Within r²SCAN, AcGe3 in R-3m is found to have a formation energy of -0.41 eV per atom. Tc2BiLaO10 in P1 was studied in r2SCANh, where its formation energy equals -1.84 eV per atom.